Cu (Fm-3m), Ta-P pair (Ta on Cu's site and P on Cu's site), 108-site supercell, 2.52 Å apart, on lattice sites 2.53 Å apart, sharing 4 host neighbours by r2SCAN meta-GGA -> relaxation volume change ΔV_rel on pairing 0.3 Å^3, maximum host-atom displacement 0.14 angstrom, q_Bader(Ta) 1.20 e, minimum Ta-Cu distance 2.59 angstrom, off-center displacement of Ta 0.12 angstrom, q_Bader(P) -0.66 e
Ru (P63/mmc), Cu-Cu pair (Cu on Ru's site), 96-site supercell, 4.31 Å apart, on lattice sites 4.27 Å apart, sharing 3 host neighbours by r2SCAN meta-GGA -> relaxation volume change ΔV_rel on pairing -0.1 Å^3, maximum host-atom displacement 0.05 angstrom, q_Bader(Cu) 0.06 e, minimum Cu-Ru distance 2.63 angstrom, off-center displacement of Cu 0.02 angstrom